First-principles data

At the r²SCAN level, a Zn atom (neighbours O at 1.94, 1.98, 2.00, 2.20 and 2.27 Å; H at 1.79 Å; nearest metal Ga at 2.88 Å; 1.79 Å from the defect) at interstitial H (charge 0; as H on metal; nearest metals Zn at 1.8 Å, Zn at 1.8 Å, Zn at 2.8 Å, Ga at 3.1 Å and Ga at 3.1 Å) in underdense amorphous InGaZnO₄ of density 5.53 g/cm³ (remark: a learned potential made the glass; the structure isn't a minimum in HSE06; this form is never the stable one in HSE06) shows a spin-up minus spin-down s-electron count in the atomic PAW sphere of -0.013 electrons, a p contribution to the atom's net spin in its projector augmented-wave (PAW) sphere of -0.009 electrons and a net spin of d character in the atom's projector augmented-wave sphere of 0.097 electrons.